Calculated properties

1. Ba$_{2}$Pd$_{3}$CuGe$_{4}$ in P$\bar{4}$m2: r2SCAN barium 5d density of states at the Fermi energy per eV per barium atom 0.54, palladium 4d density of states at the Fermi energy per eV per palladium atom 0.29, copper 3d density of states at the Fermi energy per eV per copper atom 0.18, germanium 4s density of states at the Fermi energy per eV per germanium atom 0.043, germanium 4p density of states at the Fermi energy per eV per germanium atom 0.67